r2SCAN predicts that NiIr3 (space group P-6m2, No. 187) has a room-temperature resistivity of 16.8 μΩ·cm.
HSE06 predicts that CdLiPTe4 (space group I-4, No. 82) has a theoretical Eg^dir of 1.885 eV.
BEEF-vdW gives As3Se2 (space group R-3m, No. 166) a lowest ω_opt(Γ) (< 0 if imaginary) of 29.00 cm^-1.
HSE06 predicts that Ga2CdNb (space group P4/mmm, No. 123) (on the lattice of HfCdGa2) has a theoretical energy gap of 0.00 eV.